Simulation summary

The reaction Zr* + F* + NH3(g) → Zr(NH2)* + HF(g) at the added Zr atom (originally bonded to 6 F) on β-ZrF4(100) with one added ZrF4 unit (1.54 nm² cell) was studied in r²SCAN+rVV10 (remark: not checked against measurements), where its reaction energy of the ligand uptake step equals 0.76 eV.
The reaction Al* + PMe3(g) → Al(PMe3)* at a top Al atom (originally bonded to 6 F) on six-coordinate site of α-AlF3(01-12) (1.92 nm² cell) was studied in ωB97M-V//r²SCAN+rVV10 (remark: not checked against measurements; a state may be metastable), where its reaction energy of the ligand uptake step equals -1.73 eV.
The reaction Zr(OiPr)* + F* + iPrOH(g) → Zr(OiPr)2* + HF(g) at a top Zr atom (originally bonded to 6 F; already out on the surface, 6.4 Å from its lattice site) on fluorinated m-ZrO2(-111) with 18.0 F/nm² (in a rebuilt form of the surface, 1.33 nm² cell) was studied in RPBE//r²SCAN+rVV10 (remark: not checked against measurements; includes a rearrangement of the surface; the last uptake includes an O atom's return to its site; the surface has many rebuilt forms, and lower ones may exist; the surface is metastable, as it has a lower form), where its reaction energy of the ligand uptake step equals -0.39 eV.
Within ωB97M-V//r²SCAN+rVV10, the reaction TiH2* + F* + H2(g) → TiH3* + HF(g) at a top Ti atom (originally bonded to 4 O and 2 F) on fluorinated anatase TiO2(101), with 10.3 F per nm² (1.16 nm² cell) (remark: not checked against measurements; a state may be metastable) is found to have a reaction energy of the ligand uptake step of 2.95 eV.
Within RPBE//r²SCAN+rVV10, the reaction Al(dmae)2* + F* + Hdmae(g) → Al(dmae)3* + HF(g) (dmae = 2-dimethylaminoethoxide) at a top Al atom (originally bonded to 3 F and 3 O) on fluorinated α-Al2O3(0001), with 10.2 F per nm² (in a rebuilt form of the surface, 1.37 nm² cell) (remark: not checked against measurements; the surface has many rebuilt forms, and lower ones may exist) is found to have a reaction energy of the ligand uptake step of 1.43 eV.
Within rev-vdW-DF2//r²SCAN+rVV10, the reaction Hf(acac)3* + F* + Hacac(g) → Hf(acac)4* + HF(g) at a top Hf atom (originally bonded to 6 F) on glassy HfOF2 (1.39 nm² cell) (remark: not checked against measurements; a state may be metastable; crowded by its periodic images; one site of one small amorphous model) is found to have a reaction energy of the ligand uptake step of 0.85 eV.
The reaction Hf* + F* + Zn(C2H5)2(g) → Hf(C2H5)* + ZnF(C2H5)(g) at a top Hf atom (originally bonded to 6 F) on HfF4(-111) (1.78 nm² cell) was studied in HSE06-D3(BJ)//r²SCAN+rVV10 (remark: not checked against measurements), where its reaction energy of the ligand uptake step equals 1.01 eV.
The reaction Mn* + Cl* + HNMe2(g) → Mn(NMe2)* + HCl(g) at a top Mn atom (originally bonded to 5 Cl) on MnCl2(10-14) (1.58 nm² cell) was studied in RPBE//r²SCAN+rVV10 (remark: not checked against measurements), where its reaction energy of the ligand uptake step equals 1.25 eV.
The reaction Hf(hfac)2* + F* + Hhfac(g) → Hf(hfac)3* + HF(g) at a top Hf atom (originally bonded to 6 F) on HfF4(-111) slab (1.78 nm² cell) was studied in HSE06-D3(BJ)//r²SCAN+rVV10 (remark: not checked against measurements; a state may be metastable), where its reaction energy of the ligand uptake step equals 0.67 eV.